Calculated properties

## scission of the Ge–O linkage in Ge(GeH3)3–OGeH3 (cluster representing the native oxide on Ge) by HCl in water, 3 more waters included explicitly, 1 mol dm⁻³ etchant with its components already associated, proceeds associatively
LC-ωPBE-D3(BJ)/SMD//B3LYP-D4 results
remark: this method missed its lab check; the change with temperature is unreliable; rough, as its top isn't a saddle
base-10 logarithm of the per-bond Eyring rate in s⁻¹ at 80 °C and a pre-associated etchant concentration of 1 mol L⁻¹: 7.5

## reaction SiH3CH3* → CH3* + SiH3* on Si-terminated IrSi(011) (axes b < a < c) precovered with 5.1 F per nm², simulation cell of 1.57 nm² in the surface plane
r2SCAN+rVV10//rev-vdW-DF2 results
remark: not checked against measurements; it may split as it lands
reaction energy for separately adsorbed reactants and products: -0.95 eV

## Mg interstitial in a-MoN, atom relaxed after insertion at the largest voids, unweighted mean over sites
DFT (r2SCAN) results
remark: this method missed its lab check; a learned potential made the glass; the glass settled further at some sites; single hops understate the barrier to diffusion
lowest single-hop migration barrier: 1.56 eV
E_sol(TS) of the lowest-barrier hop, ref. bulk Mg: 0.63 eV

## Hf0.5Zr0.5O2 on SiO2 (both amorphous), Hf atom (bonded to 1 H at 1.80 Å and 5 O at 2.04 to 2.27 Å; bonded to the added H; 1.0 Å into the amorphous Hf0.5Zr0.5O2 from the interface) at interstitial H (charge -1; 0.5 Å into the amorphous SiO2 from the interface) in a stack
HSE06 ΔSCF results
remark: atoms' shifts narrowly missed their lab check; one small model of the interface; includes a wider rearrangement of the stack; the frozen core made Hf's shifts 21% too large in test molecules
Hf 4f core-level shift (CLS) referenced to the same atom in the defect-free cell: -0.34 eV